Computed values

YSc2Al2N5 in R3m, biaxially strained by -3% in the (0001) plane / SevenNet-0 (machine-learned potential) / average volume per atom 11 Å³/atom
ZnMn2CrO6 in R3, +1.5% biaxial strain in the (0001) plane, other dimensions held / r²SCAN / average nearest-neighbor distance 1.959 Å / shortest bond length from Mn to its first coordination sphere 1.942 Å / longest Mn bond length in the first coordination shell 2.047 Å
CO2 in C2/m / r²SCAN (remark: doubtful) / CBM effective mass 1.33 m_e
K2Pt4SeS5 in Cm / GGA-PBEsol / CBM effective mass 0.42 m_e